DFT results

The band of the bend of GeH bonded to three Ge (24 modes per cell) on Ge(110), with one H on each top Ge atom (1.4 nm² cell) was studied in PBEsol (remark: not checked against measurements), where its IR intensity per cell with the field normal to the surface equals 13 km/mol.

The band of the O-H stretch of weakly hydrogen-bonded OH bonded to Hf and Si (one mode per cell) at the reacting site after the step Hf-O-H* + HfCl4 → Hf-O-HfCl3* + HCl (earlier: HfCl4 binds at O-H and loses Cl as HCl, then H2O replaces the grafted group's Cl with OH, releasing HCl (three times)) on α-cristobalite SiO2(101) with 4.9 single silanols per nm² (1.6 nm² cell) was studied in PBEsol (remark: not checked against measurements; the product may have lower forms; rough, from few k-points), where its infrared intensity per cell, sum of the two in-plane polarizations equals 380 km/mol.

The band of the bend of OH bonded to two Hf (the lower in wavenumber of 2 such; 2 modes per cell) at the reacting site before the step O-H* + WF6 → O-WF5* + HF on hydroxylated (-111) surface of monoclinic HfO2 with 2.3 terminal OH/nm² and 2.3 bridging OH/nm² (lateral cell size 1.3 nm²) was studied in rev-vdW-DF2 (remark: not checked against measurements), where its IR intensity per cell with the field normal to the surface equals 49 km/mol.

The band of the O-H stretch of OH bonded to two Al (the lower in wavenumber of 2 such; 2 modes per cell) at the reacting site before the step O-H* + Hf(MeCp)2Me(OMe) → O-Hf(MeCp)2(OMe)* + CH4 on hydroxylated α-Al2O3(0001) (15.3 bridging OH/nm²) (lateral cell size 1.4 nm²) was studied in PBEsol (remark: not checked against measurements; rough, from few k-points), where its infrared intensity per cell, sum of the two in-plane polarizations equals 54 km/mol.

The band of the skeletal bend at CH bonded to two C and Hf (mixed with the skeletal bend at Hf bonded to five C, two N and Si; bend of CH bonded to two C and Hf; 2 modes per cell) at the reacting site after the step Si-H* + HfCp(NMe2)3 → Si-Hf(C5H5)(NMe2)2* + HNMe2 on Si(100)-(2×1), with one H on each dimer atom (1.2 nm² cell) was studied in rev-vdW-DF2 (remark: not checked against measurements; the product may have lower forms), where its IR intensity per cell with the field normal to the surface equals 0.0 km/mol.

The band of the antisymmetric N-H stretch of NH2 bonded to Mo (mixed with the antisymmetric N-H stretch of NH2 bonded to Si; one mode per cell) at the reacting site after the step N-MoF5* + NH3 → N-MoF4(NH2)* + HF (earlier: MoF6 binds at N-H and loses F as HF; one surface proton had also moved) on β-Si3N4(0001) with 6.0 NH2 and 6.0 NH per nm² (1.5 nm² cell) was studied in PBEsol (remark: not checked against measurements; the product may have lower forms; rough, from few k-points), where its infrared intensity per cell, sum of the two in-plane polarizations equals 17 km/mol.

Within PBEsol, the band of the bend of OH bonded to Ga (mixed with the wag of OH2 bonded to Ga; the higher in wavenumber of 2 such; 7 modes per cell) on GaN(0001), with OH on three in four of the top Ga atoms and H2O on the rest (1.0 nm² cell) (remark: not checked against measurements; the slab has an unscreened polarization field) is found to have an IR intensity per cell with the field normal to the surface of 87 km/mol.

Within PBEsol, the band of the torsion of OH bonded to Si (mixed with the motion of the slab's own bonds; 7 modes per cell) on 4H-SiC(0001), with one OH on each top Si atom (1.0 nm² cell) (remark: not checked against measurements; an idealized termination; less sure, as it couples to atoms that were held) is found to have an IR intensity per cell with the field normal to the surface of 0.0 km/mol.

Within r2SCAN+rVV10, the band of the C-H stretch of CH bonded to three C (4 modes per cell) at the reacting site after the step C-H* + MoO2Cl2 → C-MoO2Cl* + HCl on diamond(111), with one H on each top C atom (0.9 nm² cell) (remark: not checked against measurements; the product may have lower forms) is found to have an IR intensity per cell with the field normal to the surface of 7.5 km/mol.